Crystal	Space group	Case	Theory	Remark	Result
NiPd$_4$	#12	-	HSE	-	computed bandgap 0.00 eV
CaHfNa$_2$Te$_4$	#10	-	HSE	-	computed bandgap 0.90 eV
MnPt$_8$	#139	-	DFT-LDA	doubtful: it includes the strain energy of another functional's geometry	formation energy per atom -0.09 eV/atom
BaMg$_4$SiSn$_2$	#123	-	GGA-PBEsol	-	elastic stiffness coefficient c$_{33}$ 84.52 GPa; elastic stiffness coefficient c$_{44}$ 32.80 GPa; Poisson's ratio ν$_H$ in the Hill approximation 0.226; longitudinal sound speed in the polycrystalline material 4.641 km/s; transverse sound velocity v$_t$ of the polycrystalline aggregate 2.763 km/s; Debye temperature Θ$_D$ from the average sound velocity 308.4 K
CaLa$_3$	#187	-	HSE	-	computed bandgap 0.00 eV
AuNCO	Cmcm	-	HSE06+D3(BJ)	without LO-TO splitting	highest Γ-point phonon frequency 2254 cm-1
La$_2$P$_2$PdPt	#187	(0001)-plane biaxial strain: -1%	PET-OMat-S (machine-learned potential)	-	strain-induced change in total energy 2.840 meV/atom; ⟨σ$_∥$⟩ (tension positive) -2.156 GPa
AgSn$_2$Y	#123	-	HSE	doubtful	average Fermi velocity 7.774 10⁵ m/s
In$_3$Sc$_2$Se$_6$Y	#12	-	HSE	-	computed lowest direct band-gap energy E$_{dir}$ 1.337 eV
Pb$_2$S$_5$Te$_2$Zn$_5$	#160	-	r²SCAN	-	D$_{calc}$ 5.295 g/cm3; average distance from each atom to its closest neighbor 2.476 Å; cell parameter a 4.042 Å; unit-cell parameter c 76.93 Å; mean bond length between the Pb site and its 4 nearest neighbours 2.855 Å
CdS$_6$Zn$_5$	#160	-	r2SCAN+rVV10	-	average volume per atom 20.2 Å³/atom
CdHgS$_4$Zn$_2$	#160	-	DFT-LDA	-	m$_e$* 0.09 m_e
CuPdZn$_4$	#12	-	PET-OMat-S (machine-learned potential)	-	formation energy per atom -0.23 eV/atom
Ga$_3$GeTi$_4$Y$_4$	#107	-	HSE	doubtful	net magnetization 0.32 μ_B/atom
Rb2ZnF6	Fm-3m	on the lattice of Rb2HgF6	GGA-PBEsol	without LO-TO splitting	highest Γ-point phonon frequency 478 cm-1
Cd8S3Se5	R3m	-	GGA-PBEsol	-	frequency of the lowest Γ-point optical mode (negative values denote imaginary frequencies) 17.46 cm-1; mean κ$_{lat}$ (T = 300 K) 5.763 W/m-K; lattice contribution to the thermal conductivity normal to the c axis at 300 K 5.861 W/m-K; phonon thermal conductivity along the c-axis at 300 K 5.568 W/m-K; directionally averaged lattice thermal conductivity at 300 K without isotope scattering 5.896 W/m-K
Ge3Si4C7	R3m	-	GGA-PBEsol	-	m$_h$* (harmonic average over directions) 0.575 m_e; modulus of rigidity (Hill average) 169.5 GPa; Young's modulus (Voigt–Reuss–Hill average) 399.1 GPa; elastic stiffness coefficient c$_{11}$ 453.3 GPa; elastic stiffness coefficient c$_{12}$ 107.5 GPa
FrInO$_2$	#122	-	GGA-PBEsol	-	frequency of the lowest Γ-point optical mode (negative values denote imaginary frequencies) 57.15 cm-1; orientationally averaged electronic relative permittivity ε$_r$,∞ 4.217; long-wavelength index of refraction (isotropic average) 2.054; birefringence Δn (n$_e$ − n$_o$) -0.049
GeOSc	#129	-	r²SCAN	-	formation energy per atom -2.01 eV/atom
Mg2Cd3Se3Te2	R3m	-3.6% uniaxial strain along [0001]	r²SCAN	-	strain-induced change in total energy 6.855 meV/atom; uniaxial stress (tension positive) -1.950 GPa
L12 CrNi$_3$	#221	uniaxially strained by +1% along [001]	MS-PBEl	-	computed bandgap 0.00 eV
O$_6$OsRb$_2$Sr	#225	-	SevenNet-l3i5+D3(BJ) (machine-learned potential)	-	bulk modulus B 71 GPa
Ni$_2$SbSn	#187	-	HISS+SOC	-	average volume per atom 16.6 Å³/atom
SrMgAgSn2	I-4m2	-	r²SCAN	-	cell parameter a 4.643 Å; unit-cell parameter c 12.31 Å; D$_{calc}$ 5.723 g/cm3; average distance from each atom to its closest neighbor 2.988 Å